First-principles data

DFT-PBE gives CoPtGeSi (Pm, #6) (using the CoNiGeSi cell parameters) an average nearest-neighbor distance ⟨dNN⟩ of 2.302 Å and an average nearest-neighbor distance at the 10-coordinate Pt site of 2.548 Å. r2SCAN+rVV10 gives WSn3STe7 (Pm, #6) (using the WMo3STe7 cell parameters) an average nearest-neighbor distance ⟨dNN⟩ of 2.769 Å and an average nearest-neighbor distance at the 8-coordinate Sn site of 3.057 Å. DFT-PBE gives Sn5SiGe6 (P31m, #157) (biaxially strained by +2% in the (0001) plane, cell otherwise fixed) an average nearest-neighbor distance ⟨dNN⟩ of 2.608 Å, a smallest first-neighbour distance of tin of 2.696 Å and a longest Sn–neighbour distance in the first coordination sphere of 2.761 Å. rev-vdW-DF2 predicts that ScBN2 (Cmm2, #35) (using the AlBN2 cell parameters) has an average nearest-neighbor distance ⟨dNN⟩ of 1.514 Å and an average nearest-neighbor distance at the 3-coordinate Sc site of 1.847 Å. DFT-PBEsol gives Pb2ZrSnO6 (P4mm) (+1% biaxial strain in the (110) plane, other dimensions held) an average nearest-neighbor distance ⟨dNN⟩ of 2.150 Å, a smallest first-neighbour distance of lead of 2.542 Å and a longest Pb–neighbour distance in the first coordination sphere of 2.583 Å. DFT-PBEsol predicts that Pb4Mn4PAs3 (Pmm2) (on the lattice of Na4Mn4PAs3) has an average nearest-neighbor distance ⟨dNN⟩ of 2.554 Å and a mean first-shell distance ⟨R⟩ for the Pb site of 3.212 Å. DFT-PBEsol gives ordered Sr0.5Ca0.5F2 (R-3m, #166) (biaxially strained by +3% in the (0001) plane, cell otherwise fixed) an average nearest-neighbor distance ⟨dNN⟩ of 2.410 Å, a smallest first-neighbour distance of calcium of 2.345 Å and a longest Ca–neighbour distance in the first coordination sphere of 2.462 Å. DFT-PBE gives a 2D sheet of CaZnCl4 (using the CaCdCl4 cell parameters) an average nearest-neighbor distance ⟨dNN⟩ of 2.569 Å, an out-of-plane distance between the outermost atoms of 2.663 Å and an average nearest-neighbor distance at the 6-coordinate Zn site of 2.569 Å.